First-principles data

compound & symmetry & case & method & D(E) averaged from about 0.2 eV below to about 0.2 eV above E$_{F}$ [states/eV per atom] & Fermi velocity averaged over the Fermi surface [10⁵ m/s] & total energy per atom referenced to zero strain [meV atom⁻¹] & shear stress [GPa] \\
\hline
VInSe$_{2}$ & P$\bar{6}$m2 & sheared by +2.25% between the [0001] and [1$\bar{1}$00] axes & GGA-PBEsol & 0.510 & 3.568 & 0.398 & 0.264 \\